tetragonal ordered La$_3$In$_{0.5}$Al$_{0.5}$ (P4/mmm) was studied in r²SCAN+rVV10, where its energy above competing phases equals 21 meV/atom and its states at Fermi level equals 1.53 per eV per atom.
monoclinic lithium aluminum molybdate (P2) was studied in DFT-HSE06, where its computed band gap equals 3.79 eV.